{"compound": "Nb2Pd3Se8", "space_group": "Pbam", "system": "Se vacancy, site 4h at 0.07 0.38 0.5, in the growth that favours it most", "method": "r2SCAN with HSE06 band edges", "defect formation energy ΔH_D,q (q = +2, E_F = E_V) [eV]": 1.46, "defect formation energy ΔH_D,q (q = +1, E_F = E_V) [eV]": 1.01, "defect formation energy ΔH_D,q (q = 0, E_F = E_V) [eV]": 1.33, "defect formation energy ΔH_D,q (q = -1, E_F = E_V) [eV]": 2.51, "defect formation energy ΔH_D,q (q = -2, E_F = E_V) [eV]": 3.85}
{"compound": "SnTa2O6", "space_group": "C2/c", "system": "Sb on Sn's site, in the growth that favours it most", "method": "r2SCAN with HSE06 band edges", "remark": "further charges may be stable", "defect formation energy ΔH_D,q (q = +1, E_F = E_V) [eV]": -1.48}
{"compound": "SrSeO3", "space_group": "P21/c, monoclinic", "system": "Li_Sr defect, under the most favorable growth conditions for the defect", "method": "r2SCAN+rVV10 with HSE06 band edges", "remark": "further charges may be stable", "defect formation energy ΔH_D,q (q = +1, E_F = E_V) [eV]": 2.31, "defect formation energy ΔH_D,q (q = 0, E_F = E_V) [eV]": 1.84, "defect formation energy ΔH_D,q (q = -1, E_F = E_V) [eV]": 3.16}
{"compound": "CdCuAgSiS4", "space_group": "I-4, tetragonal", "system": "In_Cd defect, under the most favorable growth conditions for the defect", "method": "r2SCAN with HSE06 band edges", "defect formation energy ΔH_D,q (q = +1, E_F = E_V) [eV]": -0.49, "defect formation energy ΔH_D,q (q = -1, E_F = E_V) [eV]": 2.82}
{"compound": "AgKO", "space_group": "I4/mmm, tetragonal", "system": "V_K defect, under the most favorable growth conditions for the defect", "method": "r2SCAN with HSE06 band edges", "remark": "further charges may be stable", "defect formation energy ΔH_D,q (q = 0, E_F = E_V) [eV]": 2.07, "defect formation energy ΔH_D,q (q = -1, E_F = E_V) [eV]": 2.91}
{"compound": "GaZnCuSe3", "space_group": "Cm, monoclinic", "system": "H_i defect, under the most favorable growth conditions for the defect", "method": "r2SCAN with HSE06 band edges", "defect formation energy ΔH_D,q (q = +1, E_F = E_V) [eV]": 1.16, "defect formation energy ΔH_D,q (q = 0, E_F = E_V) [eV]": 2.28, "defect formation energy ΔH_D,q (q = -1, E_F = E_V) [eV]": 2.84}
{"compound": "Pt3Ca2O8", "space_group": "R-3m, rhombohedral", "system": "Li_Ca defect, equilibrated with the crystal's decomposition phases", "method": "r2SCAN with HSE06 band edges", "remark": "further charges may be stable", "defect formation energy ΔH_D,q (q = -1, E_F = E_V) [eV]": 2.20}
{"compound": "ZrY2CaO6", "space_group": "R3, rhombohedral", "system": "V_O defect, 9b site (0.06, 0.67, 0.27), under growth conditions most favorable to the defect", "method": "r2SCAN with HSE06 band edges", "remark": "further charges may be stable", "defect formation energy ΔH_D,q (q = +2, E_F = E_V) [eV]": -6.41, "defect formation energy ΔH_D,q (q = +1, E_F = E_V) [eV]": -3.14, "defect formation energy ΔH_D,q (q = 0, E_F = E_V) [eV]": 1.29, "defect formation energy ΔH_D,q (q = -1, E_F = E_V) [eV]": 6.91, "defect formation energy ΔH_D,q (q = -2, E_F = E_V) [eV]": 12.83}
{"compound": "AlGaN2", "space_group": "Pmc21, orthorhombic", "system": "Mg_Al defect, under the most favorable growth conditions for the defect", "method": "r2SCAN with HSE06 band edges", "remark": "further charges may be stable", "defect formation energy ΔH_D,q (q = 0, E_F = E_V) [eV]": 2.22, "defect formation energy ΔH_D,q (q = -1, E_F = E_V) [eV]": 2.98}
{"compound": "ullmannite-type IrBiS", "system": "H_i defect, under the most favorable growth conditions for the defect", "method": "r2SCAN with HSE06 band edges", "defect formation energy ΔH_D,q (q = +1, E_F = E_V) [eV]": 0.87, "defect formation energy ΔH_D,q (q = 0, E_F = E_V) [eV]": 2.26, "defect formation energy ΔH_D,q (q = -1, E_F = E_V) [eV]": 3.85}
{"compound": "ZnCu2GeSe2S2", "space_group": "Pmn21, orthorhombic", "system": "F_S defect, at (0, 0.34, 0.11) on Wyckoff site 2a, growth optimized to form this defect", "method": "r2SCAN with HSE06 band edges", "defect formation energy ΔH_D,q (q = +1, E_F = E_V) [eV]": 0.89, "defect formation energy ΔH_D,q (q = 0, E_F = E_V) [eV]": 1.74, "defect formation energy ΔH_D,q (q = -1, E_F = E_V) [eV]": 2.35}
{"compound": "GaZnON", "space_group": "Pca21, orthorhombic", "system": "Al_Zn defect, equilibrated with the crystal's decomposition phases", "method": "r2SCAN with HSE06 band edges", "defect formation energy ΔH_D,q (q = +1, E_F = E_V) [eV]": -1.38, "defect formation energy ΔH_D,q (q = 0, E_F = E_V) [eV]": 1.27}
{"compound": "Pb4ZrTi3O12", "space_group": "I4mm", "system": "Ti vacancy, site 2a at 0 0 0.77, in the growth that favours it most", "method": "r2SCAN with HSE06 band edges", "remark": "further charges may be stable", "defect formation energy ΔH_D,q (q = +1, E_F = E_V) [eV]": 4.51, "defect formation energy ΔH_D,q (q = 0, E_F = E_V) [eV]": 4.65, "defect formation energy ΔH_D,q (q = -1, E_F = E_V) [eV]": 5.58, "defect formation energy ΔH_D,q (q = -2, E_F = E_V) [eV]": 6.62, "defect formation energy ΔH_D,q (q = -4, E_F = E_V) [eV]": 7.09}
{"compound": "AlGaCu2O4", "space_group": "P-3m1, trigonal", "system": "N_O defect, 2d site at (1/3, 2/3, 0.09), at the chemical potential limit minimizing the defect formation energy", "method": "r2SCAN with HSE06 band edges", "remark": "further charges may be stable", "defect formation energy ΔH_D,q (q = 0, E_F = E_V) [eV]": 3.68, "defect formation energy ΔH_D,q (q = -1, E_F = E_V) [eV]": 4.38}
{"compound": "Ba2Sn", "space_group": "Pnma", "system": "C on Sn's site, in the growth that favours it most", "method": "r2SCAN with HSE06 band edges", "defect formation energy ΔH_D,q (q = +3, E_F = E_V) [eV]": 2.94, "defect formation energy ΔH_D,q (q = +2, E_F = E_V) [eV]": 2.31, "defect formation energy ΔH_D,q (q = +1, E_F = E_V) [eV]": 2.43, "defect formation energy ΔH_D,q (q = 0, E_F = E_V) [eV]": 2.58, "defect formation energy ΔH_D,q (q = -1, E_F = E_V) [eV]": 3.00}
{"compound": "Al2La4O9", "space_group": "P21/c, monoclinic", "system": "Cl_O defect, 4e site, x = 0.43, y = 0, z = 0.11, in the growth limit that most favours the defect", "method": "r2SCAN with HSE06 band edges", "remark": "further charges may be stable", "defect formation energy ΔH_D,q (q = +1, E_F = E_V) [eV]": -2.67}
{"compound": "ScBiSr2O6", "space_group": "P21/c, monoclinic", "system": "Sn_Bi defect, under the most favorable growth conditions for the defect", "method": "r2SCAN with HSE06 band edges", "defect formation energy ΔH_D,q (q = +3, E_F = E_V) [eV]": 1.18, "defect formation energy ΔH_D,q (q = +1, E_F = E_V) [eV]": 0.70, "defect formation energy ΔH_D,q (q = 0, E_F = E_V) [eV]": 1.06, "defect formation energy ΔH_D,q (q = -1, E_F = E_V) [eV]": 2.05}
{"compound": "ZnCa2O3", "space_group": "Cmc21, orthorhombic", "system": "N_O defect, at (0, 0.37, 0.05) on Wyckoff site 4a, growth optimized to form this defect", "method": "r2SCAN with HSE06 band edges", "defect formation energy ΔH_D,q (q = +3, E_F = E_V) [eV]": -0.35, "defect formation energy ΔH_D,q (q = +2, E_F = E_V) [eV]": 0.08, "defect formation energy ΔH_D,q (q = +1, E_F = E_V) [eV]": 1.67, "defect formation energy ΔH_D,q (q = 0, E_F = E_V) [eV]": 2.90, "defect formation energy ΔH_D,q (q = -1, E_F = E_V) [eV]": 5.09}
{"compound": "ZnMg3Se4", "space_group": "P-43m, cubic", "system": "Li_Mg defect, under the most favorable growth conditions for the defect", "method": "r2SCAN+rVV10 with HSE06 band edges", "remark": "further charges may be stable", "defect formation energy ΔH_D,q (q = +1, E_F = E_V) [eV]": 1.25, "defect formation energy ΔH_D,q (q = 0, E_F = E_V) [eV]": 0.99, "defect formation energy ΔH_D,q (q = -1, E_F = E_V) [eV]": 1.88}
{"compound": "CdMgTe2", "space_group": "I-42d, tetragonal", "system": "Al_Mg defect, under the most favorable growth conditions for the defect", "method": "r2SCAN+rVV10 with HSE06 band edges", "defect formation energy ΔH_D,q (q = +1, E_F = E_V) [eV]": -1.23, "defect formation energy ΔH_D,q (q = 0, E_F = E_V) [eV]": 1.19, "defect formation energy ΔH_D,q (q = -1, E_F = E_V) [eV]": 3.72}
{"compound": "BaAg₂MgV₂O₈", "space_group": "P3̄", "system": "Ho on the Ag site, chemical potentials set by the host's decomposition products", "method": "r2SCAN with HSE06 band edges", "remark": "further charges may be stable", "defect formation energy ΔH_D,q (q = +2, E_F = E_V) [eV]": -1.46, "defect formation energy ΔH_D,q (q = +1, E_F = E_V) [eV]": 1.76, "defect formation energy ΔH_D,q (q = 0, E_F = E_V) [eV]": 5.36}
{"compound": "Mg5Rb2As4", "space_group": "Cmcm, orthorhombic", "system": "Cu_Mg defect, Wyckoff site 8g, x = 0.14, y = 0.37, z = 0.25, growth conditions minimizing the defect's E_form", "method": "r2SCAN+rVV10 with HSE06 band edges", "remark": "further charges may be stable", "defect formation energy ΔH_D,q (q = 0, E_F = E_V) [eV]": 0.94, "defect formation energy ΔH_D,q (q = -1, E_F = E_V) [eV]": 1.72}
{"compound": "Al2CuAgTe4", "space_group": "I-4, tetragonal", "system": "Te_i defect, under the most favorable growth conditions for the defect", "method": "r2SCAN+rVV10 with HSE06 band edges", "remark": "further charges may be stable", "defect formation energy ΔH_D,q (q = +2, E_F = E_V) [eV]": 2.15, "defect formation energy ΔH_D,q (q = +1, E_F = E_V) [eV]": 1.76, "defect formation energy ΔH_D,q (q = 0, E_F = E_V) [eV]": 2.09, "defect formation energy ΔH_D,q (q = -1, E_F = E_V) [eV]": 4.10, "defect formation energy ΔH_D,q (q = -2, E_F = E_V) [eV]": 5.96}
{"compound": "low-temperature GeS2", "space_group": "Fdd2, orthorhombic", "system": "S_Ge defect, 16b site (0.12, 0.11, 0.27), under growth conditions most favorable to the defect", "method": "r2SCAN+rVV10 with HSE06 band edges", "remark": "further charges may be stable", "defect formation energy ΔH_D,q (q = +2, E_F = E_V) [eV]": -0.39, "defect formation energy ΔH_D,q (q = +1, E_F = E_V) [eV]": 0.91, "defect formation energy ΔH_D,q (q = 0, E_F = E_V) [eV]": 2.14, "defect formation energy ΔH_D,q (q = -1, E_F = E_V) [eV]": 4.34, "defect formation energy ΔH_D,q (q = -2, E_F = E_V) [eV]": 6.82}